Calculated properties

1. ligand substitution in aqueous medium according to [Cu(H2O)4]⁺ + C2H4NO2⁻ → [Cu(C2H4NO2)(H2O)] + 3 H2O, ligand, in any protonation state: glycinate: ωB97M-V/SMD//B3LYP-D4 with no outer waters (remark: this method missed its lab check; the method's mean absolute error on like measurements is 8.1 log units) log10 of the association constant at 25 °C 11.5, standard free energy of reaction (ΔG°_r, 25 °C) -65.5 kJ mol⁻¹
2. GaSb, Ta_i defect: r2SCAN+rVV10 (remark: the spin is unsure; a lower state may be missing) unpaired electron number in the q = +2 state 3, unpaired electron number in the q = 0 state 1, on-site magnetic moment of Ta in the +2 charge state, integrated over the PAW sphere 1.41 μB, on-site magnetic moment of Ta in the 0 charge state, integrated over the PAW sphere 0.44 μB
3. CO on amorphous SiO2 (4.1 F per nm²), coverage 0.69 per nm², intact: ωB97M-V//r2SCAN+rVV10 (remark: not checked against measurements; one small patch, and a learned potential made the glass; the surface is metastable, as it has a lower form) E_slab+ads − E_slab − E_ads,free -0.21 eV
4. B4C [Cm], interstitial Mo: DD-RSH-CAM (remark: a lower state may be missing; this method missed its lab check on levels) photoluminescence linewidth at room temperature for recombination of a conduction-band electron with the defect in charge state +1 0.28 eV